Simulation summary

crystal  space group  system  theory  remark  E_vac − E_VBM [eV]
SrCaF4  R-3m  (0001) surface, ending in F over Ca, from the bulk band edges  r2SCAN  -  8.42
NiCs3F7  #127  (110) surface, terminated by half a plane of Cs2F2 over Cs, from the bulk band edges  r2SCAN+U  -  5.96
BiGaPt2Ti2  #122  (112) surface, terminated by half a plane of Ti over GaBi, from the bulk band edges  r2SCAN  -  4.15
MnSrBaSe3  #62  (100) surface, terminated by Sr over Se, Ba, Se, Mn and Se, from the bulk band edges  r2SCAN+rVV10  -  2.96
Zn2Si2AsP3  #5  (11-1) surface, terminated by ZnSiAsP over SiP, from the bulk band edges  HSE06  -  5.77
Ca3Ge2As4  #14  (100) surface, terminated by Ca (out of CaGe) over half a plane of As, As, Ge (out of CaGe) and 2 Ca, from the bulk band edges  r2SCAN  -  3.31
MgGaF5  C2221  (010) surface, ending in half a plane of F over Ga, from the bulk band edges  r2SCAN  -  12.29
BeCd3Te4  #121  (001) surface, terminated by half a plane of Cd over 2 Te, from the bulk band edges  HSE06  -  5.38
TaInZn2N4  #31  (110) surface, terminated by In over N, from the bulk band edges  HSE06  -  5.83
cubic dysprosium sesquioxide  -  (110) surface, terminated by Dy over Dy2O6, Dy, DyO2, O, 2 Dy, O, DyO2 and Dy3O6, from the bulk band edges  r2SCAN  4f levels left out  5.13
C12H12Br3N2Sb  P-1  (001) surface, ending in Br over HBr, from the bulk band edges  HSE06  -  6.17
Zn2HgS3  #43  (010) surface, terminated by HgZnS2 over S, from the bulk band edges  r2SCAN  -  6.16
cubic yttrium oxide fluoride  #216  (211) surface, terminated by half a plane of YOF over YOF, from the bulk band edges  r2SCAN  -  6.67
Cr2CoSe4  #12  (20-1) surface, terminated by Se over Cr, from the bulk band edges  HSE06  -  5.68
arsenopyrite-type RuSbTe  #14  (100) surface, terminated by Te over Ru, from the bulk band edges  r2SCAN  -  5.44
nickel titanium trioxide (NiTiO3)  #161  (11-20) surface, terminated by O over O and O, from the bulk band edges  r2SCAN+U  -  6.73
Mo2ScTlO8  #164  (10-12) surface, terminated by O over O, from the bulk band edges  HSE06  -  8.59
TiNaRb3O4  #14  (100) surface, terminated by Rb over O, from the bulk band edges  r2SCAN  -  3.40
Bi2La4S9  #62  (100) surface, terminated by half a plane of S over S, La, BiS, Bi, S, S, S, S, La, La, La, S, S, S, S, La, La, La, S, S, S, S, Bi, BiS, La, S, 2 S and S, from the bulk band edges  HSE06  -  6.09
CuAg2PS4  #82  (001) surface, terminated by Ag (out of AgCu) over 2 S, from the bulk band edges  r2SCAN  -  5.04
SnMgNa2  #194  (10-11) surface, terminated by Na over NaMg, from the bulk band edges  r2SCAN  -  2.81
stannite copper manganese tin selenide  -  (110) surface, terminated by Cu2Se1.5 (out of Cu2Se2) over MnSnSe2, from the bulk band edges  r2SCAN  -  5.51
Sc2Si9B36C  #8  (20-1) surface, terminated by Si3B3C over Si, from the bulk band edges  HSE06  -  5.42
C12H12F4O8Zn  #2  (101) surface, terminated by H (out of HF) over H, half a plane of H2C2O2, F (out of HF) and H2CF, from the bulk band edges  r2SCAN+rVV10  -  5.85